DFT results

SiC6As2H18Cl4 (101) (space group No. 14)
functional: r2SCAN+rVV10
surface energy γ: 0.13 J m⁻²

KCuZrSe3 (011) (space group No. 63)
functional: r²SCAN
surface energy γ: 0.39 J m⁻²

Sc3OsC4 (101) (space group No. 71)
functional: r2SCAN+rVV10
surface energy γ: 2.40 J m⁻²

Ti6Ni7Ga16 (100) (space group No. 225), spin polarisation off
functional: r2SCAN+rVV10
surface energy γ: 1.77 J m⁻²